Relaxed structures from a DFT study of these cases:
- an O vacancy with added H near the interface of amorphous HfO2 on amorphous SiO2 (model 2)
- an O vacancy near the interface of amorphous HfO2 on amorphous SiO2 (model 2)

They can include metastable forms and reference structures, such as a clean host or a free molecule. Learned potentials proposed many of the starting structures, and made any amorphous part.

A periodic cell (HHf40O150Si35, charge -1), relaxed in r2SCAN:
226
Lattice="11 0 0 0 11 0 0 0 24.807" pbc="T T T"
O 3.171 1.721 0.02
O 2.546 5.855 0.067
Hf 7.804 1.788 0.291
O 7.33 8.041 0.445
O 5.029 9.426 0.394
O 2.484 9.9 0.46
Hf 1.464 0.748 0.671
O 0.819 7.645 0.769
O 8.805 3.346 1.006
Hf 6.72 4.527 1.079
O 5.401 6.168 1.135
Hf 8.686 9.292 1.292
O 4.619 3.862 1.518
O 0.348 2.223 1.606
Hf 10.601 4.202 1.56
O 8.381 0.279 1.676
Hf 4.566 1.881 1.656
Hf 3.469 5.571 1.78
Hf 5.524 8.059 1.781
O 6.607 2.267 1.977
O 3.47 7.774 2.009
O 1.634 4.523 2.231
Hf 1.648 8.731 2.178
O 0.654 10.649 2.188
O 2.775 1.225 2.545
O 7.583 5.3 2.592
O 9.887 8.503 2.553
O 6.958 9.327 2.706
O 5.181 0.314 2.895
O 10.354 5.574 3.023
Hf 7.148 0.405 3.281
Hf 0.626 1.357 3.507
O 5.75 7.252 3.703
O 3.294 5.693 3.843
O 1.2 7.375 3.758
Hf 1.309 5.199 4.087
Hf 10.075 7.317 4.106
O 2.339 9.682 4.074
O 10.907 3.19 4.229
Hf 3.67 0.259 4.316
Hf 7.103 5.615 4.446
O 7.608 1.825 4.617
O 5.522 4.421 4.699
O 10.174 0.749 4.763
O 4.512 2.074 4.811
O 7.822 10.181 4.917
O 1.939 1.327 4.984
O 8.239 7.305 5.002
Hf 6.437 8.655 4.987
O 4.864 9.9 5.199
O 10.698 8.896 5.339
O 8.042 4.124 5.372
O -0.001 5.997 5.533
Hf 9.4 2.644 5.582
O 2.308 4.298 5.661
Hf 1.696 8.657 5.684
Hf 6.215 2.748 5.818
Hf 4.184 5.536 5.784
O 6.098 6.494 6.142
Hf 2.949 2.518 6.248
O 2.971 7.181 6.212
Hf 9.446 10.397 6.18
H 3.693 0.627 6.35
O 5.957 1.004 6.946
O 8.814 1.138 7.045
O 4.558 3.575 6.961
O 6.171 8.844 6.997
O 2.494 9.903 7.04
O 9.96 3.805 7.182
Hf 0.018 5.567 7.44
Hf 4.697 10.304 7.446
O 8.748 8.911 7.468
O 7.098 3.284 7.723
Hf 7.35 7.304 7.672
O 10.956 10.25 7.696
O 1.843 2.094 7.816
O 0.852 7.556 7.777
O 4.318 5.793 7.922
O 9.298 6.457 8.05
O 1.783 5.036 8.259
Hf 2.842 6.967 8.409
Hf 7.241 1.245 8.61
Hf 1.599 0.059 8.66
Hf 10.287 8.546 8.727
Hf 5.3 4.177 8.838
O 6.949 5.52 8.823
Hf 8.662 4.261 8.901
O 3.916 8.627 8.872
O 3.572 0.479 8.976
O 6.031 10.578 8.989
Hf 1.456 3.369 9.471
O 10.662 4.562 9.475
O 7.106 8.033 9.47
O 5.781 2.322 9.619
O 8.753 2.41 9.638
O 0.453 1.515 9.753
O 3.474 3.459 9.931
O 1.665 9.58 10.12
O 7.97 0.127 10.298
O 10.139 9.945 10.254
O 10.69 7.382 10.406
O 2.863 6.747 10.463
O 5.168 5.282 10.555
Hf 4.36 1.333 10.713
Hf 6.539 9.598 10.679
Hf 9.789 0.949 10.806
O 8.609 5.358 10.766
Hf 6.803 6.46 10.938
Hf 3.494 8.693 10.898
O 1.436 4.453 11.242
O 4.598 10.351 11.176
O 5.323 7.965 11.305
Hf 10.575 5.406 11.375
Hf 3.413 4.988 11.614
O 2.643 1.642 11.732
Hf 0.208 8.94 11.716
O 7.93 8.075 11.77
O 9.944 3.378 11.94
O 5.882 1.317 12.089
O 0.315 0.407 12.224
O 8.58 1.343 12.648
O 0.282 7.016 12.741
O 2.108 8.964 12.67
O 4.699 3.97 12.816
O 6.53 5.908 12.833
O 7.184 10.141 12.807
Si 1.596 1.179 12.876
Si 7.042 0.775 12.989
Si 8.895 2.937 13.064
O 7.418 3.525 13.077
Si 8.268 8.878 13.109
O 9.781 9.372 13.059
O 2.698 5.957 13.257
Si 6.112 4.479 13.411
O 1.16 2.428 13.82
O 0.277 4.895 13.772
Si 1.239 6.237 13.829
O 2.375 0.209 13.932
Si 2.302 9.631 14.162
O 9.65 3.005 14.505
O 7.894 8.158 14.495
O 6.855 1.061 14.557
Si 0.208 3.473 14.563
O 3.677 9.012 14.714
O 6.075 4.478 15.039
O 1.101 9.341 15.231
O 1.255 6.809 15.357
O 8.339 5.793 15.655
O 5.922 9.885 15.742
Si 6.082 0.477 15.829
Si 8.462 7.42 15.815
O 4.595 1.115 15.983
O 9.972 7.901 16.029
Si 4.613 8.972 16.01
O 0.685 3.817 16.065
Si 0.565 8.078 16.114
Si 7.16 4.782 16.18
O 5.099 7.47 16.299
O 7.733 3.407 16.807
O 2.665 2.49 17.038
O 6.94 0.902 17.132
O 7.568 7.818 17.117
Si 4.099 1.856 17.343
O 3.81 9.506 17.304
Si 1.363 3.339 17.44
O 6.401 5.498 17.42
Si 6.156 7.076 17.468
Si 6.876 2.408 17.742
O 0.898 8.239 17.701
O 5.303 2.858 17.775
O 0.203 2.531 18.258
O 1.897 4.502 18.457
O 3.928 0.811 18.564
Si 3.619 10.245 18.727
O 5.55 7.464 18.881
Si 0.845 9.047 19.127
O 7.496 2.35 19.206
O 2.115 10.021 19.202
O 10.583 10.062 19.245
O 9.668 4.318 19.551
Si 10.63 3.002 19.704
O 4.598 9.673 19.866
Si 2.082 4.402 20.08
O 8.191 10.915 20.143
Si 5.229 8.246 20.239
Si 8.173 1.503 20.389
O 9.759 1.879 20.444
O 0.836 8.101 20.446
O 9.071 8.465 20.443
O 3.544 3.876 20.519
O 7.893 6.201 20.472
Si 9.505 10.005 20.452
O 0.932 3.369 20.606
Si 9.109 5.18 20.812
O 1.866 5.824 20.761
O 4.272 7.33 21.148
O 6.583 8.501 21.05
Si 7.938 7.655 21.209
O 10.322 6.075 21.335
Si 0.753 6.794 21.407
O 5.976 4.161 21.611
O 7.35 1.914 21.711
Si 4.397 3.978 21.894
O 10.098 10.371 21.902
O 8.584 4.189 21.976
Si 7.215 3.412 22.342
O 4.25 2.505 22.613
O 3.934 5.306 22.725
Si 4.328 6.906 22.718
O 8.274 7.533 22.787
O 1.024 7.015 22.977
O 3.904 10.787 23.2
O 5.82 7.006 23.297
O 3.504 8.105 23.472
Si 10.043 10.834 23.453
O 8.884 0.931 23.72
Si 4.279 1.296 23.679
O 0.461 0.503 23.84
O 6.927 3.253 23.924
Si 7.287 7.019 23.964
Si 3.739 9.511 24.267
O 7.692 5.604 24.533
Si 1.081 6.445 24.521
O 9.704 9.611 24.463
O 5.57 1.231 24.687
O 10.992 5.252 24.777

A periodic cell (HHf40O150Si35, charge -1), relaxed in r2SCAN:
226
Lattice="11 0 0 0 11 0 0 0 24.807" pbc="T T T"
Hf 7.761 1.747 0.307
O 5 9.317 0.408
O 2.462 9.82 0.406
Hf 1.432 0.655 0.548
O 7.272 7.975 0.496
O 0.742 7.622 0.732
O 8.736 3.295 1.086
Hf 6.66 4.456 1.157
O 5.35 6.119 1.185
Hf 8.621 9.236 1.315
O 4.532 3.798 1.432
O 0.37 2.157 1.455
Hf 4.522 1.816 1.571
Hf 10.562 4.13 1.575
Hf 3.377 5.51 1.647
O 8.232 0.202 1.699
Hf 5.417 7.992 1.847
O 6.517 2.263 1.949
O 3.383 7.732 1.95
O 0.653 10.616 2.108
O 1.587 4.491 2.191
Hf 1.56 8.674 2.163
O 2.758 1.196 2.523
O 9.911 8.526 2.534
O 7.377 5.201 2.759
O 6.849 9.201 2.809
O 5.103 0.301 2.877
O 10.266 5.558 2.974
Hf 7.054 0.346 3.337
Hf 0.696 1.342 3.382
O 3.276 5.679 3.674
O 1.175 7.264 3.65
O 10.875 3.16 3.931
O 5.413 7.217 3.912
Hf 1.267 5.205 4.047
Hf 10.113 7.301 4.082
O 2.239 9.686 4.125
Hf 3.596 0.205 4.301
O 10.192 0.71 4.59
O 7.5 1.831 4.593
Hf 7.233 5.514 4.653
O 8.236 7.329 4.835
O 7.86 10.168 4.896
O 1.946 1.42 4.963
Hf 6.45 8.609 5.012
O 4.465 1.888 5.072
O 5.55 4.427 5.053
O 4.963 10.004 5.206
O 10.71 8.885 5.301
Hf 9.457 2.517 5.397
Hf 4.263 6.014 5.432
O 8.214 4.074 5.506
O 10.886 5.91 5.515
O 2.469 4.533 5.626
Hf 6.196 2.658 5.999
Hf 1.652 8.976 5.974
Hf 9.467 10.398 6.104
Hf 2.924 2.738 6.208
O 6.261 6.687 6.153
O 3.078 7.518 6.172
O 10.756 3.381 6.762
O 2.826 10.471 6.788
O 8.929 1.177 6.92
O 6.074 0.89 7.034
O 6.305 8.945 7.031
H 0.408 2.757 7.172
O 4.54 3.118 7.278
O 0.33 10.2 7.434
Hf 10.82 5.442 7.464
Hf 4.843 10.261 7.519
O 4.33 5.673 7.625
O 8.839 9.188 7.587
O 1.037 7.654 7.701
O 1.82 2.194 7.777
O 7.106 3.286 7.806
Hf 7.495 7.439 7.776
O 9.481 6.875 8.095
O 1.723 5.059 8.272
Hf 2.89 6.841 8.301
Hf 1.705 0.22 8.66
Hf 7.275 1.242 8.736
Hf 10.49 8.608 8.694
O 3.89 8.657 8.748
Hf 5.328 4.18 8.823
O 6.993 5.636 8.778
O 3.624 0.567 9.037
Hf 8.573 4.298 9.058
O 6.043 10.596 9.127
O 8.897 2.313 9.539
Hf 1.492 3.45 9.539
O 10.637 4.534 9.505
O 7.105 8.127 9.537
O 5.857 2.338 9.723
O 0.555 1.558 9.773
O 3.511 3.51 9.974
O 1.688 9.651 10.057
O 10.214 10.045 10.187
O 7.987 0.152 10.433
O 2.901 6.774 10.367
O 10.821 7.471 10.404
O 5.17 5.365 10.493
Hf 9.827 0.979 10.821
Hf 4.395 1.383 10.796
O 8.668 5.578 10.83
Hf 3.474 8.729 10.787
Hf 6.528 9.645 10.828
Hf 6.8 6.521 10.943
O 4.558 10.38 11.236
O 1.483 4.548 11.264
O 5.289 8.001 11.292
Hf 10.611 5.503 11.37
Hf 3.465 5.059 11.605
Hf 0.247 9.031 11.715
O 2.67 1.715 11.79
O 7.889 8.14 11.831
O 9.937 3.451 11.916
O 0.369 0.414 12.231
O 5.908 1.306 12.171
O 2.142 9.015 12.636
O 8.621 1.4 12.699
O 4.72 3.984 12.787
O 6.485 5.956 12.833
O 0.308 7.084 12.765
Si 1.627 1.205 12.91
O 7.214 10.186 12.93
O 9.8 9.418 13.046
Si 7.094 0.823 13.07
Si 8.912 3.011 13.06
O 7.427 3.58 13.056
O 2.751 6.048 13.233
Si 8.295 8.915 13.163
Si 6.114 4.513 13.406
O 0.349 4.932 13.76
Si 1.29 6.288 13.819
O 1.137 2.431 13.855
O 2.407 0.231 13.959
Si 2.332 9.646 14.148
O 9.653 3.115 14.505
O 7.945 8.166 14.534
O 6.889 1.128 14.633
Si 0.225 3.528 14.571
O 3.689 9.018 14.729
O 6.079 4.491 15.035
O 1.111 9.341 15.197
O 1.318 6.819 15.361
O 8.347 5.782 15.673
Si 8.498 7.404 15.843
O 5.926 9.912 15.757
Si 6.08 0.504 15.868
O 4.585 1.127 16.014
O 10.015 7.864 16.039
Si 4.622 8.988 16.028
O 0.7 3.854 16.076
Si 0.604 8.081 16.102
Si 7.154 4.783 16.191
O 5.132 7.494 16.314
O 7.702 3.405 16.833
O 2.638 2.466 17.082
O 7.609 7.812 17.143
O 6.91 0.909 17.195
O 3.813 9.5 17.331
Si 4.08 1.847 17.382
O 6.397 5.509 17.426
Si 1.343 3.341 17.454
Si 6.183 7.092 17.483
O 0.931 8.251 17.687
Si 6.84 2.423 17.783
O 5.267 2.871 17.812
O 0.166 2.529 18.242
O 1.863 4.5 18.481
O 3.936 0.789 18.6
Si 3.595 10.228 18.758
O 5.593 7.494 18.896
Si 0.824 9.036 19.119
O 2.072 10.041 19.205
O 10.526 10.003 19.238
O 7.448 2.366 19.253
O 9.596 4.27 19.544
Si 10.583 2.972 19.692
O 4.524 9.616 19.923
Si 2.041 4.372 20.102
O 8.131 10.877 20.072
Si 5.209 8.208 20.274
Si 8.143 1.457 20.378
O 9.732 1.819 20.413
O 0.815 8.064 20.418
O 8.99 8.402 20.439
Si 9.418 9.943 20.418
O 3.499 3.812 20.514
O 7.816 6.149 20.516
O 0.875 3.346 20.605
Si 9.05 5.133 20.809
O 1.839 5.783 20.812
O 4.288 7.209 21.137
O 6.535 8.473 21.135
O 10.274 6.042 21.278
Si 7.883 7.601 21.261
Si 0.698 6.768 21.389
O 5.963 4.059 21.58
O 7.359 1.833 21.736
Si 4.385 3.875 21.869
O 9.949 10.311 21.89
O 8.56 4.137 21.987
Si 7.199 3.34 22.347
O 4.253 2.381 22.549
O 3.934 5.189 22.728
Si 4.328 6.79 22.711
O 8.243 7.452 22.835
O 0.897 7.027 22.96
O 3.93 10.659 23.164
O 5.809 6.869 23.325
O 3.504 7.999 23.447
Si 9.97 10.77 23.436
Si 4.287 1.176 23.618
O 0.441 0.36 23.733
O 8.898 0.934 23.762
O 6.9 3.205 23.927
Si 7.262 6.936 24.025
Si 3.727 9.401 24.249
Si 0.962 6.416 24.485
O 9.598 9.577 24.472
O 5.566 1.136 24.644
O 7.68 5.544 24.648
O 3.158 1.611 24.745
O 10.896 5.216 24.781
O 2.439 5.816 24.767

A periodic cell (HHf40O150Si35, charge +1), relaxed in r2SCAN:
226
Lattice="11 0 0 0 11 0 0 0 24.807" pbc="T T T"
O 3.083 1.659 0.087
Hf 7.675 1.752 0.356
O 4.95 9.395 0.437
O 2.408 9.894 0.44
O 7.252 8.047 0.486
Hf 1.339 0.692 0.564
O 0.731 7.675 0.685
Hf 6.635 4.541 1.037
O 8.671 3.335 1.067
O 5.309 6.177 1.113
Hf 8.628 9.267 1.317
O 4.557 3.834 1.432
Hf 10.505 4.212 1.452
O 0.25 2.195 1.556
Hf 3.363 5.537 1.595
Hf 4.47 1.863 1.706
O 8.236 0.213 1.752
Hf 5.392 8.04 1.82
O 3.359 7.749 1.94
O 6.487 2.17 2.09
O 1.536 4.474 2.119
Hf 1.532 8.686 2.139
O 0.635 10.673 2.175
O 9.943 8.536 2.513
O 7.358 5.264 2.652
O 2.689 1.35 2.774
O 6.825 9.214 2.833
O 5.022 0.253 2.927
O 10.237 5.489 2.973
Hf 7.013 0.354 3.355
Hf 0.656 1.398 3.407
O 3.274 5.63 3.634
O 1.173 7.227 3.566
O 5.404 7.202 3.907
Hf 1.268 5.149 3.989
Hf 10.133 7.29 4.028
O 2.247 9.659 4.153
O 0.026 3.184 4.306
Hf 3.626 0.13 4.411
Hf 7.201 5.494 4.547
O 7.552 1.735 4.708
O 10.3 0.74 4.802
O 8.253 7.275 4.76
O 7.933 10.116 4.89
O 5.513 4.407 5.015
Hf 6.516 8.569 4.996
O 4.388 1.901 5.11
O 1.878 1.296 5.191
O 5.046 9.988 5.235
O 10.737 8.849 5.284
O 8.139 4.033 5.387
Hf 4.272 6.018 5.376
O 10.99 5.953 5.475
Hf 9.474 2.566 5.648
O 2.441 4.569 5.635
H 1.332 0.887 5.874
Hf 6.214 2.664 5.974
Hf 1.671 8.923 5.968
O 6.303 6.652 6.124
Hf 9.483 10.335 6.115
O 3.09 7.487 6.189
Hf 2.979 2.827 6.308
O 2.884 10.424 6.749
O 6.064 0.907 7.045
O 6.401 8.918 7.026
O 8.943 1.058 7.086
O 10.073 3.762 7.194
O 4.59 3.147 7.308
Hf 0.114 5.532 7.376
O 0.411 10.132 7.439
Hf 4.916 10.234 7.523
O 4.43 5.691 7.633
O 8.986 8.914 7.551
O 7.197 3.26 7.74
O 1.032 7.517 7.729
O 1.837 2.143 7.757
Hf 7.514 7.344 7.761
O 9.409 6.401 8.016
O 1.891 4.983 8.218
Hf 3.021 6.844 8.332
Hf 1.748 0.182 8.7
Hf 7.34 1.237 8.717
Hf 5.386 4.175 8.849
O 7.048 5.536 8.815
O 3.966 8.639 8.754
Hf 10.557 8.584 8.769
Hf 8.767 4.289 8.921
O 3.663 0.533 9.037
O 6.125 10.579 9.111
Hf 1.54 3.399 9.511
O 10.76 4.596 9.484
O 7.185 8.067 9.519
O 8.884 2.412 9.627
O 5.926 2.36 9.719
O 0.589 1.53 9.779
O 3.554 3.475 9.97
O 1.713 9.537 10.007
O 10.28 10.029 10.173
O 8.074 0.145 10.388
O 2.954 6.747 10.376
O 10.759 7.42 10.412
O 5.212 5.348 10.507
Hf 4.455 1.378 10.795
O 8.692 5.367 10.78
Hf 3.529 8.706 10.834
Hf 6.593 9.606 10.805
Hf 9.87 1.002 10.852
Hf 6.87 6.469 10.955
O 4.623 10.356 11.203
O 1.515 4.492 11.251
O 5.354 7.972 11.269
Hf 10.657 5.421 11.407
Hf 3.498 5.014 11.621
Hf 0.27 9 11.748
O 2.711 1.668 11.764
O 7.954 8.085 11.818
O 10.019 3.335 11.922
O 5.964 1.275 12.149
O 0.413 0.374 12.224
O 2.186 9.007 12.611
O 8.661 1.34 12.709
O 0.361 7.056 12.734
O 4.775 3.945 12.766
O 6.552 5.908 12.825
Si 1.67 1.184 12.906
O 7.244 10.141 12.886
O 7.482 3.537 13.028
O 9.822 9.386 13.048
Si 7.125 0.776 13.075
Si 8.959 2.95 13.07
O 2.773 6.001 13.233
Si 8.317 8.87 13.165
Si 6.171 4.464 13.404
O 0.352 4.912 13.715
O 1.181 2.424 13.83
Si 1.314 6.262 13.824
O 2.454 0.213 13.947
Si 2.371 9.63 14.142
O 9.693 3.079 14.508
O 7.938 8.134 14.526
O 6.922 1.082 14.628
Si 0.26 3.509 14.561
O 3.724 8.985 14.697
O 6.124 4.448 15.023
O 1.125 9.319 15.148
O 1.321 6.806 15.353
O 8.367 5.765 15.67
Si 8.503 7.386 15.846
O 5.938 9.902 15.757
Si 6.09 0.493 15.873
O 4.6 1.134 15.97
O 0.731 3.885 16.048
O 10.019 7.863 15.997
Si 4.636 8.975 16.02
Si 0.605 8.082 16.084
Si 7.179 4.764 16.197
O 5.14 7.482 16.308
O 7.727 3.39 16.841
O 2.629 2.47 17.027
O 7.615 7.795 17.142
O 6.904 0.91 17.202
Si 4.077 1.866 17.329
O 3.792 9.509 17.288
Si 1.355 3.358 17.437
O 6.404 5.495 17.415
Si 6.185 7.076 17.481
O 0.914 8.294 17.66
Si 6.828 2.429 17.782
O 5.26 2.893 17.761
O 0.153 2.578 18.218
O 3.93 0.814 18.547
O 1.9 4.5 18.466
Si 3.592 10.256 18.711
O 5.579 7.475 18.89
Si 0.816 9.084 19.092
O 2.079 10.066 19.182
O 10.533 10.071 19.237
O 7.393 2.393 19.269
O 9.575 4.306 19.547
Si 10.567 3.008 19.672
O 4.551 9.666 19.858
Si 2.036 4.393 20.091
O 8.116 10.914 20.077
Si 5.205 8.254 20.235
Si 8.122 1.494 20.379
O 9.711 1.858 20.396
O 0.794 8.099 20.378
O 9.002 8.445 20.403
Si 9.414 9.992 20.403
O 7.808 6.188 20.524
O 0.86 3.376 20.588
O 3.483 3.845 20.559
Si 9.037 5.166 20.816
O 1.824 5.817 20.776
O 4.244 7.321 21.131
O 6.535 8.519 21.089
Si 7.885 7.659 21.222
O 10.262 6.074 21.29
Si 0.687 6.806 21.342
O 5.932 4.09 21.628
O 7.358 1.87 21.754
Si 4.351 3.958 21.916
O 9.917 10.351 21.9
O 8.54 4.181 22.005
Si 7.186 3.373 22.359
O 4.167 2.512 22.691
O 3.928 5.303 22.738
Si 4.3 6.904 22.695
O 8.239 7.564 22.809
O 0.912 7.099 22.91
O 3.862 10.778 23.229
O 5.782 7.019 23.305
Si 9.904 10.801 23.44
O 3.462 8.091 23.466
Si 4.208 1.285 23.72
O 0.346 0.473 23.762
O 8.777 0.899 23.817
O 6.875 3.232 23.952
Si 7.241 7.051 23.973
Si 3.681 9.487 24.268
Si 0.946 6.485 24.418
O 9.627 9.597 24.498
O 7.645 5.636 24.566
O 5.488 1.226 24.75
O 10.841 5.305 24.694
O 2.393 5.84 24.743

A periodic cell (HHf40O150Si35, charge +1), relaxed in r2SCAN:
226
Lattice="11 0 0 0 11 0 0 0 24.807" pbc="T T T"
O 3.109 1.667 0.001
Hf 7.698 1.766 0.298
O 4.941 9.394 0.43
O 2.406 9.884 0.438
O 7.233 8.059 0.481
Hf 1.391 0.723 0.649
O 0.721 7.657 0.701
O 8.695 3.332 1.043
Hf 6.641 4.521 1.074
O 5.323 6.173 1.157
Hf 8.623 9.276 1.281
O 4.545 3.835 1.426
Hf 10.517 4.191 1.464
Hf 4.503 1.855 1.608
O 0.273 2.203 1.622
Hf 3.366 5.542 1.615
O 8.227 0.221 1.71
Hf 5.388 8.052 1.821
O 6.511 2.223 2.015
O 3.357 7.753 1.951
O 1.545 4.486 2.143
Hf 1.529 8.69 2.138
O 0.637 10.652 2.218
O 9.885 8.519 2.511
O 2.726 1.249 2.575
O 7.364 5.226 2.701
O 6.807 9.234 2.845
O 5.079 0.284 2.874
O 10.236 5.486 2.986
Hf 7.04 0.388 3.326
Hf 0.656 1.374 3.508
O 1.139 7.249 3.59
O 3.25 5.659 3.659
O 5.389 7.215 3.916
Hf 1.241 5.175 3.994
Hf 10.092 7.297 4.032
O 2.265 9.646 4.163
Hf 3.596 0.186 4.279
O 10.989 3.183 4.342
Hf 7.165 5.531 4.577
O 7.533 1.804 4.683
O 10.191 0.745 4.764
O 8.216 7.305 4.807
O 7.86 10.166 4.914
O 1.98 1.323 5.036
O 4.461 1.918 5.018
Hf 6.446 8.624 5.001
O 5.481 4.437 5.054
O 10.695 8.875 5.273
O 4.935 10.004 5.257
Hf 4.235 6.042 5.395
O 8.111 4.093 5.462
O 10.961 5.959 5.498
Hf 9.418 2.58 5.61
O 2.411 4.536 5.63
Hf 6.178 2.677 5.97
Hf 1.634 8.957 5.953
Hf 2.944 2.755 6.142
O 6.231 6.69 6.143
Hf 9.446 10.354 6.116
O 3.024 7.49 6.216
O 2.777 10.378 6.903
O 6.027 0.911 7.038
O 6.324 8.946 7.042
O 8.903 1.078 7.085
O 10.113 3.695 7.214
O 4.483 3.1 7.296
H 0.66 2.373 7.421
Hf 0.083 5.525 7.392
O 8.897 8.898 7.522
O 0.296 10.091 7.478
Hf 4.844 10.252 7.516
O 1.597 2.193 7.634
O 4.368 5.691 7.639
Hf 7.439 7.353 7.749
O 7.131 3.273 7.764
O 0.97 7.503 7.765
O 9.356 6.385 8.019
O 1.84 4.981 8.274
Hf 2.968 6.859 8.348
Hf 1.672 0.079 8.739
Hf 7.278 1.251 8.713
Hf 10.451 8.546 8.741
Hf 5.312 4.175 8.821
O 6.994 5.546 8.812
O 3.934 8.634 8.799
Hf 8.713 4.301 8.933
O 3.537 0.653 9.029
O 6.017 10.632 9.136
O 10.709 4.604 9.518
O 7.112 8.086 9.514
O 8.828 2.42 9.638
Hf 1.51 3.44 9.624
O 0.549 1.554 9.735
O 5.861 2.372 9.719
O 3.513 3.508 9.983
O 1.706 9.534 10.053
O 10.275 10.034 10.14
O 8.042 0.121 10.352
O 2.91 6.74 10.399
O 10.693 7.423 10.425
O 5.172 5.354 10.502
Hf 9.83 0.993 10.822
Hf 4.4 1.385 10.786
O 8.632 5.37 10.783
Hf 6.535 9.626 10.8
Hf 6.822 6.48 10.949
Hf 3.498 8.68 10.881
O 4.54 10.368 11.198
O 1.474 4.524 11.301
O 5.325 7.985 11.317
Hf 10.588 5.444 11.425
Hf 3.482 5.031 11.648
O 2.645 1.731 11.746
Hf 0.233 8.996 11.739
O 7.928 8.091 11.801
O 9.988 3.36 11.926
O 5.937 1.257 12.119
O 0.375 0.395 12.198
O 2.137 8.997 12.632
O 8.63 1.343 12.682
O 0.317 7.062 12.743
O 4.75 3.952 12.785
O 6.523 5.912 12.822
Si 1.624 1.205 12.892
O 7.21 10.144 12.876
O 7.451 3.533 13.017
O 9.787 9.407 13.03
Si 7.095 0.78 13.06
Si 8.929 2.95 13.064
Si 8.287 8.875 13.15
O 2.74 6.02 13.249
Si 6.153 4.47 13.411
O 0.313 4.926 13.738
O 1.135 2.43 13.831
Si 1.277 6.275 13.835
O 2.425 0.227 13.911
Si 2.337 9.648 14.149
O 9.654 3.078 14.507
O 7.923 8.136 14.513
O 6.891 1.099 14.608
Si 0.221 3.515 14.571
O 3.696 9.014 14.704
O 6.122 4.454 15.028
O 1.101 9.352 15.169
O 1.291 6.832 15.357
O 8.359 5.781 15.675
O 5.921 9.916 15.743
Si 8.486 7.405 15.844
Si 6.075 0.507 15.865
O 4.586 1.147 15.977
O 9.996 7.897 16.005
Si 4.618 8.993 16.02
O 0.704 3.876 16.055
Si 0.582 8.107 16.097
Si 7.174 4.779 16.205
O 5.119 7.497 16.304
O 7.726 3.408 16.852
O 2.626 2.485 17.044
O 7.592 7.817 17.134
O 6.905 0.921 17.183
Si 4.075 1.877 17.344
O 3.791 9.525 17.298
Si 1.341 3.362 17.444
O 6.39 5.512 17.413
Si 6.165 7.093 17.479
O 0.903 8.302 17.672
Si 6.832 2.432 17.784
O 5.265 2.899 17.768
O 0.15 2.575 18.231
O 1.874 4.523 18.456
O 3.937 0.823 18.561
Si 3.589 10.266 18.725
O 5.567 7.494 18.889
Si 0.812 9.097 19.103
O 2.07 10.088 19.179
O 10.525 10.076 19.24
O 7.404 2.377 19.266
O 9.574 4.315 19.544
Si 10.567 3.02 19.684
O 4.533 9.664 19.878
Si 2.033 4.415 20.081
O 8.131 10.92 20.136
Si 5.199 8.254 20.247
Si 8.127 1.505 20.401
O 9.714 1.877 20.419
O 0.804 8.119 20.394
Si 9.442 10.008 20.441
O 3.486 3.862 20.519
O 7.817 6.212 20.506
O 9.017 8.467 20.46
O 0.863 3.398 20.59
Si 9.041 5.187 20.807
O 1.83 5.837 20.77
O 4.252 7.303 21.137
O 6.53 8.523 21.098
Si 7.883 7.667 21.238
O 10.27 6.087 21.282
Si 0.693 6.818 21.35
O 5.932 4.123 21.604
O 7.348 1.901 21.76
Si 4.351 3.952 21.88
O 10.013 10.378 21.907
O 8.536 4.212 22.001
Si 7.178 3.409 22.35
O 4.196 2.477 22.602
O 3.905 5.276 22.726
Si 4.294 6.876 22.701
O 8.224 7.54 22.823
O 0.916 7.089 22.922
O 3.868 10.742 23.193
O 5.775 6.962 23.32
O 3.465 8.069 23.469
Si 9.97 10.822 23.452
Si 4.222 1.259 23.646
O 0.386 0.497 23.835
O 8.818 0.912 23.781
O 6.87 3.268 23.942
Si 7.233 7.028 23.993
Si 3.671 9.475 24.259
Si 0.953 6.471 24.43
O 9.645 9.601 24.482
O 7.664 5.639 24.623
O 5.517 1.209 24.667
O 10.868 5.276 24.7
O 2.41 5.846 24.759
